monoclinic Sn2Si3C2Ge3 [Cm, monoclinic], tin-site indium (InSn) (3-fold site), 1 in 6 | RPBE (remark: doubtful: it includes the strain energy of another functional's geometry) | substitutional energy -0.35 eV
1T-TiSe2 [P-3m1, trigonal], titanium-site zirconium (ZrTi), 1 in 9 | SevenNet-l3i5 (machine-learned potential) (remark: doubtful: it includes the strain energy of another functional's geometry) | substitutional energy -0.40 eV
C15 ScAl2 [Fd-3m], Hf substituting for Sc, 1 in 8 | PET-OMat-S (machine-learned potential) | substitutional energy 0.23 eV
rhombohedral InAlPSb [R3m, rhombohedral], antimony-site tellurium (TeSb), 1 in 7 | PBE | substitutional energy -0.14 eV
trigonal Hf2SSe3 [P3m1, trigonal], sulfur-site arsenic (AsS), 1 in 4 | PBE+D3(BJ) (remark: doubtful) | substitutional energy 2.55 eV
tetragonal RhAl3 [P4/mmm, tetragonal], rhodium-site nickel (NiRh), 1 in 8 | SevenNet-0 (machine-learned potential) | substitutional energy 1.03 eV
Mg3ZnO4 [Pm-3m], Al substituting for Zn, 1 in 8 | PBEsol | substitutional energy -1.84 eV
monoclinic Ge3SiO8 [C2/m, monoclinic], germanium-site aluminum (AlGe) (site 1 of 2), 1 in 9 | PBEsol (remark: doubtful) | substitutional energy -1.89 eV
trigonal Mo2S3Se [P3m1, trigonal], sulfur-site arsenic (AsS) (site 3 of 3), 1 in 12 | LDA (remark: doubtful: it includes the strain energy of another functional's geometry) | substitutional energy 1.96 eV
tetragonal SnGe3Se8 [P-4, tetragonal], germanium-site bismuth (BiGe) (site 1 of 2), 1 in 6 | r2SCAN (remark: doubtful: it includes the strain energy of another functional's geometry) | substitutional energy 1.20 eV
CoNiSi4 [P4/mmm], Al substituting for Si, under -1% of biaxial strain in the (001) plane, 1 in 16 | PET-OMat-S (machine-learned potential) | substitutional energy -0.15 eV
trigonal Te, iodine substitutional (ITe), 1 in 27 | PBE+D3 (remark: doubtful: it includes the strain energy of another functional's geometry) | substitutional energy -0.11 eV
rhombohedral WTi3C4 [R-3m, rhombohedral], titanium-site tantalum (TaTi) (site 2 of 2), 1 in 12 | rVV10 (remark: doubtful: it includes the strain energy of another functional's geometry) | substitutional energy 0.31 eV
monoclinic In3As2Sb [Pm, monoclinic], antimony-site selenium (SeSb) (site 1 of 2), 1 in 4 | PET-OMAD-S (machine-learned potential) | substitutional energy -0.76 eV
2H-SiC, carbon-site chlorine (ClC), 1 in 18 | PET-OMat-S (machine-learned potential) | substitutional energy 5.68 eV
trigonal NbWSe2Te2 [P3m1, trigonal], tungsten-site vanadium, 1 in 4 | PBE+D3(BJ) | substitutional energy -0.45 eV
TiMoCN [P3m1], B substituting for C (site 2 of 2), 1 in 8 | PET-MAD-S 1.6 (machine-learned potential) | substitutional energy 0.70 eV
cubic LiPd7 [Fm-3m, cubic], lithium-site magnesium (MgLi), 1 in 4 | PBE (remark: doubtful: it includes the strain energy of another functional's geometry) | substitutional energy -0.82 eV
hexagonal TiCrP [P-62m, hexagonal], chromium-site niobium (NbCr), 1 in 9 | PET-OMat-S (machine-learned potential) | substitutional energy 0.74 eV
tetragonal KNb4O5F [P4/mmm, tetragonal], oxygen-site carbon (CO) (4-fold site), 1 in 15 | r2SCAN | substitutional energy 5.57 eV
chalcopyrite MgSnAs2, tin-site indium (InSn), 1 in 8 | LAK (remark: doubtful: it includes the strain energy of another functional's geometry) | substitutional energy 0.40 eV
rhombohedral InAl3O6 [R3, rhombohedral], indium-site lead (PbIn), 1 in 4 | PBEsol | substitutional energy 2.89 eV
orthorhombic MoSi2 [Fmmm, orthorhombic], molybdenum-site niobium (NbMo), under +0.75% of biaxial strain in the (110) plane, 1 in 9 | PBE | substitutional energy 0.14 eV
Zr3PtS4Te4 [Pm], Br substituting for S (site 1 of 4), 1 in 8 | LDA (remark: doubtful: it includes the strain energy of another functional's geometry) | substitutional energy -0.15 eV
cubic TeS3 [Im-3m, cubic], tellurium-site phosphorus (PTe), 1 in 8 | rSCAN (remark: doubtful: it includes the strain energy of another functional's geometry) | substitutional energy -0.42 eV
triclinic Sn2Si4CGe5 [P1, triclinic], tin-site bismuth (BiSn) (site 1 of 2), 1 in 4 | PBEsol (remark: doubtful: it includes the strain energy of another functional's geometry) | substitutional energy 0.93 eV
Sc2Au2SnGe [P-4m2], Zr substituting for Sc (site 2 of 2), 1 in 8 | MACE-MPA-0 (machine-learned potential) | substitutional energy 0.76 eV
trigonal SnGeS4 [P-3m1, trigonal], sulfur-site antimony (SbS) (next to 3 Ge), 1 in 16 | rev-vdW-DF2 | substitutional energy 1.45 eV
orthorhombic AuBeSb [Cmc21, orthorhombic], gold-site magnesium (MgAu), 1 in 8 | PBEsol | substitutional energy 0.03 eV
tetragonal ThRh2Si2 [I4/mmm, tetragonal], silicon-site gallium (GaSi), 1 in 10 | PBEsol | substitutional energy 0.77 eV
alpha-LiAlO2 [R-3m], N substituting for O, under -0.75% of biaxial strain in the (0001) plane ({111} on the underlying cubic axes), 1 in 14 | SevenNet-0 (machine-learned potential) | substitutional energy 5.49 eV
beta-Li3PO4, phosphorus-site tin (SnP), 1 in 4 | r2SCAN (remark: doubtful: it includes the strain energy of another functional's geometry) | substitutional energy 7.82 eV